DFT results

transition-state theory on optB88-vdW//r2SCAN+rVV10 gives the reaction O-[C8H11O2Si]* + MoCl5 → O-MoCl4* + [C8H11O2Si]Cl at a full inhibitor layer of trimethoxy(phenyl)silane (bound by SiPh(OMe)3 + H* → SiC8H11O2* + CH4O; 1.8 per nm²), less one molecule per cell, on a-Al2O3 with a surface OH coverage of 7.2 per nm² (1.11 nm² surface unit cell, gas-phase pressure of 10 Pa) (remark: not checked against measurements; an unconfirmed saddle; one patch of a glass that a learned potential made; the slab has a lower form; with estimated vibrations) a log k (base 10, k in s⁻¹) for the surface reaction from the adsorbed state at 400 °C of 3.5.
transition-state theory on HSE06-D3(BJ)//r2SCAN+rVV10 gives the reaction Ge2H6 → GeH2(GeH3)* + H* on amorphous HfO2 with 6.7 OH per nm² (1.19 nm² cell, gas at 10 Pa) (remark: r2SCAN+rVV10 missed its lab check on sticking probabilities; one patch of a glass that a learned potential made; other bonds change too; the product can fall back, so it assumes a further step that takes 1 s; the product is barely a minimum; with estimated vibrations) a log10 of the net rate per site in s⁻¹ at 150 °C, ignoring competing reactions of -21.4, a log10 of the net rate per site in s⁻¹ at 250 °C, ignoring competing reactions of -19.8, a log10 of the net rate per site in s⁻¹ at 350 °C, ignoring competing reactions of -18.7 and a log10 of the net rate per site in s⁻¹ at 450 °C, ignoring competing reactions of -18.0.
ωB97M-V//r2SCAN+rVV10 gives the reaction O-H* + Co(iPr-amd)2 → O-Co(iPr-amd)* + HiPr-amd (Co(iPr-amd)2 = bis(N,N'-diisopropylacetamidinato)cobalt) at a full inhibitor layer of (dimethylamino)trimethylsilane (bound by SiMe3(NMe2) + H* → SiC3H9* + C2H7N; 0.7 per nm²) on methylated amorphous SiO2 (a model of SiOCH), with 2.8 Si-CH3 and 1.4 OH per nm² (1.45 nm² cell) (remark: not checked against measurements; one patch of a glass that a learned potential made; the slab may have a lower form) a reaction energy from the separated reactants to the separated products of 0.28 eV.
transition-state theory on r2SCAN+rVV10 gives the reaction [C6H5O]* + Hf(NMe2)4 → NMe2* + [C6H5O]Hf(NMe2)3 (Hf(NMe2)4 = tetrakis(dimethylamido)hafnium) at a full inhibitor layer of phenol (bound by phenol → C6H5O* + H*; 1.7 per nm²), less one molecule per cell, on a-Si3N4 with an areal density of 4.3 per nm² for NH2 and 4.3 per nm² for NH (1.16 nm² surface unit cell, gas-phase pressure of 10 Pa) (remark: not checked against measurements; from a constrained structure, not a true saddle; its edge-sharing tetrahedra may be unusually reactive; one patch of a glass that a learned potential made; the slab has a lower form; with estimated vibrations) a log10 A (s⁻¹), reaction from the adsorbed state, 250 °C of 13.1 and a log k (base 10, k in s⁻¹) for the surface reaction from the adsorbed state at 250 °C of 0.3.
r2SCAN+rVV10 gives MoO2Cl2 adsorbed on a full inhibitor layer of butanoic acid (bound by nPrCOOH → C4H7O2* + ½ H2; 5.6 per nm²) on bare TiN(100) (1.78 nm² cell) (remark: the adsorbed precursor is ionized, so this holds only at about one per cell) a d_min(Mo_molecule–H_inhibitor) of 3.02 Å, an elevation of the precursor's Mo above the highest non-hydrogen atom of the undisturbed layer of 1.3 Å and a net Bader charge on the adsorbed molecule of -0.48 e.
transition-state theory on HSE06-D3(BJ)//r2SCAN+rVV10 gives the reaction Ge-H* + Hf(NMe2)4 → Ge-Hf(NMe2)3* + HNMe2 (Hf(NMe2)4 = tetrakis(dimethylamido)hafnium) on Si0.5Ge0.5(100), with OH on each dimer's Si and H on its Ge, on alternate sides of the row (1.22 nm² cell, gas at 10 Pa) (remark: r2SCAN+rVV10 missed its lab check on sticking probabilities; one random arrangement of the alloy; with estimated vibrations) a log k (base 10, k in s⁻¹) for the surface reaction from the adsorbed state at 250 °C of 7.3.
optB88-vdW//r2SCAN+rVV10 gives the reaction [C4H10O3Si]H* + Ru(EtCp)2 → [C4H10O3Si]Ru(EtCp)* + EtCpH (Ru(EtCp)2 = bis(ethylcyclopentadienyl)ruthenium) at a full inhibitor layer of butyltrihydroxysilane (bound by Si(nBu)(OH)3 → SiC4H11O3* + ½ H2; 5.4 per nm²), less one molecule per cell, on clean Cu(111) surface (in-plane cell area 1.48 nm²) (remark: not checked against measurements; from a constrained structure, not a true saddle; the reference layer relaxed to a lower form) a transition-state energy relative to the separated reactants of 3.93 eV and an E_a from the adsorbed state of 4.70 eV.
transition-state theory on rev-vdW-DF2//r2SCAN+rVV10 predicts that HfCl4 adsorbed on a full inhibitor layer of aniline (bound by aniline → C6H6N* + ½ H2; 4.0 per nm²) on Ru(0001) surface covered by a quarter monolayer of oxygen on hcp sites in a (2×2) pattern (1.76 nm² surface unit cell, gas-phase pressure of 10 Pa) (remark: not checked against measurements; with estimated vibrations) has a log10(θ) at adsorption-desorption equilibrium for the intact molecule, 250 °C, reactions ignored of -10.4.
r2SCAN+rVV10 predicts that the reaction Ru(EtCp)2 → C14H17Ru* + H* (by C-H scission, and then H2O leaves to the gas; Ru(EtCp)2 = bis(ethylcyclopentadienyl)ruthenium) at a full inhibitor layer of 3-hexyne (bound by hexyne + H* → C6H11*; 2.8 per nm²) on Cu2O(100) with 5.6×10¹⁴ cm⁻² bridging OH (copper native oxide model) (in-plane cell area 1.43 nm²) (remark: not checked against measurements) has a reaction energy with the products still adsorbed, referenced to the separated reactants of 1.29 eV and a reaction energy from the separated reactants to the separated products of 1.18 eV.
RPBE//r2SCAN+rVV10 predicts that the reaction MoO2Cl2 → MoO2Cl* + Cl* on W(110), with half a layer of O in threefold hollows (2×1) (1.13 nm² cell) (remark: r2SCAN+rVV10 missed its lab check on barriers; a bond of the adsorbed molecule is much longer than in the gas; a lower path may exist; a structure isn't fully relaxed; other bonds change too) has an E_a from the adsorbed state of -0.01 eV.
rev-vdW-DF2//r2SCAN+rVV10 predicts that tetrakis(dimethylamido)hafnium adsorbed on a full inhibitor layer of ethanol (bound by EtOH + OH* → C2H5O* + H2O; 5.7 per nm²) on wurtzite CoO(0001) with 5.7 bridging OH per nm² (a model of cobalt's native oxide) (1.40 nm² cell) (remark: not checked against measurements; this method nearly closes the oxide's gap) has a molecular ΔE_ads (negative for binding) of -0.58 eV.
transition-state theory on r2SCAN+rVV10 gives the reaction N-H* + Hf(NMe2)4 → N-Hf(NMe2)3* + HNMe2 (Hf(NMe2)4 = tetrakis(dimethylamido)hafnium) on θ-TaN(0001) slab with a complete layer of NH sitting where the next N atoms would be (0.89 nm² surface unit cell, gas-phase pressure of 10 Pa) (remark: this method missed its lab check on sticking probabilities; a structure isn't fully relaxed; crowded by its periodic images; its electronic state is in doubt) an Arrhenius activation energy of the reaction from the adsorbed state at 250 °C of 0.54 eV, a log10 A (s⁻¹), reaction from the adsorbed state, 250 °C of 8.5, a log k (base 10, k in s⁻¹) for the surface reaction from the adsorbed state at 250 °C of 3.3 and a log10 of the reverse rate constant in s⁻¹ at 250 °C of 6.8.
HSE06-D3(BJ)//r2SCAN+rVV10 predicts that AsH3 adsorbed on Ge(100)-2×1:H, with a single H on every dimer atom (in-plane cell area 1.28 nm²) (remark: not checked against measurements) has a molecular ΔE_ads (negative for binding) of -0.36 eV.
r2SCAN+rVV10 gives MoO2Cl2 adsorbed on a full inhibitor layer of bis(dimethylamino)dimethylsilane (bound by SiMe2(NMe2)2 + H* → SiC4H12N* + C2H7N; 2.0 per nm²) on amorphous MoO3 with 4.1 OH per nm² (a model of molybdenum's native oxide) (1.46 nm² cell) (remark: one patch of a glass that a learned potential made) a d_min(Mo_molecule–N_inhibitor) of 2.38 Å, an elevation of the precursor's Mo above the highest non-hydrogen atom of the undisturbed layer of 1.0 Å and a net Bader charge on the adsorbed molecule of -0.19 e.
RPBE//r2SCAN+rVV10 predicts that tetrakis(ethylmethylamido)hafnium adsorbed on Mo(110), with half a layer of O in threefold hollows (2×1) (1.12 nm² cell) (remark: not checked against measurements; crowded by its periodic images) has a molecular ΔE_ads (negative for binding) of 1.53 eV.